Simulation summary

At the HSE03 level, the monoclinic FrCdI₃(001) surface in C2/m (12.2 Å film) shows an ionisation energy of 6.52 eV. At the hybrid DFT (HSE06) level, the monoclinic barium titanate(001) surface in C2/m (12.1 Å film) shows an ionisation energy of 7.02 eV. At the WC level, a Se atom occupying a Te lattice site (Se_Te) (site 2 of 6) in a sheet of Bi₅SbS₃Te₆ (1 in 12) (remark: doubtful) shows an ionisation energy of 5.17 eV. According to hybrid DFT (HSE06), the (110) surface of HfTiSe4 in Imma (7.7 Å film) has an ionisation energy of 5.90 eV. At the DFT-PBEsol level, the (100) surface of CuInS2 in Pnma (12.8 Å film) shows an ionisation energy of 5.67 eV. As measured, CuInS2 (I-42d) has an ionisation energy of 5.05 eV. According to hybrid DFT (HSE06), the monoclinic MgZn₂Se₂Te(010) surface in Cm (4.2 Å film) has an ionisation energy of 6.44 eV. At the DFT-PBEsol level, the rhombohedral MgSn₄Te₅(112̄0) surface in R3̄m (4.4 Å film) shows an ionisation energy of 4.89 eV. At the HISS+SOC level, the tetragonal AgBiF₄(100) surface in I4₁md (11.5 Å film) shows an ionisation energy of 7.52 eV. At the HISS+SOC level, the (11-20) surface of PbVAsO6 in P312 (5.0 Å film) shows an ionisation energy of 9.14 eV. At the vdW-DF-cx level, the (010) surface of LiLa2SbO6 in P21/c (5.7 Å film) shows an ionisation energy of 5.23 eV. According to DFT (LDA), the tetragonal SnGe₂(001) surface in I4₁/amd (13.5 Å film, hydrogen-capped) has an ionisation energy of 4.29 eV. At the DFT-PBEsol level, the orthorhombic indium sulfide(110) surface in Imm2 (11.2 Å film) shows an ionisation energy of 6.42 eV.